[PBEsol] ZrCo5 in F-43m, #216: enthalpy of formation = -0.15 eV per atom
[PBEsol] Ga3P2As in P3m1, #156, biaxially strained by -0.75% in the (0001) plane: εzz (z normal to the (0001) plane) = 0.345 %
[HSE06] MgHg2Zn3S6 in P3m1, #156, under 2 GPa pressure: wavenumber of the lowest-lying optical phonon at the Brillouin zone centre (negative if imaginary) = 21.72 cm-1
[HSEsol] WNi3In2 in P4/mmm, #123: calculated bandgap energy = 0.00 eV